Q: What does r²SCAN give for C3In11N15 (P31m, #157)?
A: The average volume per atom is 16 Å3/atom.

Task: estimate the HSE06 result for CuHfInIr2Sn2Ta2 (Imm2, #44).
Answer: computed band-gap energy 1.1 eV

Task: estimate the r²SCAN result for CaLi2N4Zr2 (R-3m, #166).
Answer: D_calc 4.68 g/cm^3, decomposition energy (negative if stable) 0 meV/atom and atomisation energy per atom 5.48 eV atom⁻¹

Task: estimate the HSE06 with spin-orbit coupling result for AgCu3I4 (I-42m, #121).
Answer: computed band-gap energy 2.3 eV

Task: estimate the RPA, on RPBE's structures result for a (001) slab of Al7Nb2Zn (Amm2, #38) (sites: 1).
Answer: adsorption energy ΔE_ads of H at the random-phase approximation (RPA) level -0.10 eV, adsorption energy ΔE_ads of N at the random-phase approximation (RPA) level -1.54 eV and RPA adsorption energy of H relative to that of N 1.43 eV

Q: What does r²SCAN+rVV10 give for Cl14MgMo6 (R-3, #148)?
A: The D_calc is 3.54 g/cm^3, the decomposition energy (negative if stable) is -3 meV/atom and the atomisation energy per atom is 4.00 eV atom⁻¹.

Q: What does r²SCAN+rVV10 give for Mg3Sb2As2O6F6 (Fmm2)?
A: The decomposition energy (negative if stable) is 41 meV/atom.

Task: estimate the r²SCAN result for O6Ti8Yb (C2/m, #12).
Answer: formation energy per atom -2.3 eV atom⁻¹

Task: estimate the r²SCAN result for CaK2O8S2 (R-3m, #166).
Answer: formation energy per atom -2.2 eV atom⁻¹

Q: What does r²SCAN give for a (0001) slab of HTi3 (P-3m1, #164)?
A: The WF is 4.6 eV.

Task: estimate the r²SCAN+rVV10 result for ordered AcAs0.2P0.8 (P6_3/mmc, #194).
Answer: shear elastic modulus 42 GPa and E 104 GPa

Q: What does r²SCAN give for Au2HfTiW4 (Pmma, #51)?
A: The K0 is 220 GPa.

Q: What does HSE06 give for BiHfS3Cl (Pnma)?
A: The computed minimum vertical gap between the valence and conduction bands is 2.31 eV.

Task: estimate the r²SCAN result for Hf2N5Sc3 (I4/mmm, #139).
Answer: D_calc 8.18 g/cm^3, decomposition energy (negative if stable) 5 meV/atom, atomisation energy per atom 7.01 eV atom⁻¹ and total density of states (TDOS) at EF 0.18 per eV per atom

Q: What does the study of adsorption in HSE06 (starting from r²SCAN+rVV10's structures) give for a (10-1) slab of Cs2SnTe4Zr (P2/c, #13) (slab: large)?
A: The energy of adsorption of H2O from the Heyd–Scuseria–Ernzerhof (HSE06) functional is -0.64 eV.

Q: What does r²SCAN give for Mg4Se3S (Pm-3m)?
A: The D_calc is 3.86 g/cm^3, the decomposition energy (negative if stable) is 26 meV/atom and the atomisation energy per atom is 3.67 eV atom⁻¹.

Q: What does r²SCAN+rVV10 give for GeP3 (germanium triphosphide) (R-3m, #166)?
A: The elongation of the equilibrium crystal habit is 1, the flatness of the equilibrium crystal shape is 2, the fractional area of the dominant set of symmetry-equivalent faces on the Wulff polyhedron is 35 %, the mean surface energy of the equilibrium morphology is 0.59 J/m2, the E_f of a 5 nm nanoparticle is 0.100 eV atom⁻¹ and the equilibrium crystal shape (ECS) sphericity Ψ is 0.84.

Q: What does PBEsol give for C6Nb7Zn2 (R-3m, #166)?
A: The formation energy per atom is -0.5 eV atom⁻¹.

Task: estimate the r²SCAN result for Ni15OsIr2Zn2 (R-3m).
Answer: K0 223 GPa

Task: estimate the r²SCAN result for KN8NaSr2Ta2Ti2 (P4mm, #99).
Answer: formation energy per atom -1.3 eV atom⁻¹

Task: estimate the r²SCAN+rVV10 result for SnS (tin monosulfide) (P2_13, #198) (treated as non-magnetic).
Answer: D_calc 4.70 g/cm^3 and atomisation energy per atom 3.74 eV atom⁻¹
Measurements on SnS (Pnma) find a cohesive energy of 682 kJ/mol, or 3.53 eV per atom (heats of formation). Measurements on SnS (orthorhombic, Pnma) find a density of 5.08 g/cm³.

Q: What does r²SCAN give for Al2As3CuGeS2Zn (C222, #21)?
A: The average volume per atom is 21 Å3/atom.

Q: What does r²SCAN give for C5TiW4 (P6_3/mmc, #194)?
A: The K0 is 375 GPa.

Task: estimate the r²SCAN result for C7Ta8Zr3 (C2/m, #12).
Answer: net magnetic moment μ 0.0 μB per atom